Calculated properties

amorphous gallium zinc oxide with an atomic Ga:Zn ratio of 2:1, Ga atom (bonded to 4 O; 3.94 Å from the defect) at an O vacancy (charge 0; the missing O was bonded to 2 Ga and 1 Zn; nearest metals Zn at 1.3 Å, Ga at 1.6 Å, Ga at 2.8 Å, Ga at 3.2 Å and Ga at 3.5 Å) by HSE06 on r2SCAN geometries (remark: such values missed their lab check; a learned potential made the glass; includes a lasting rearrangement of the glass) → C_Q(⁷¹Ga) -23.7 MHz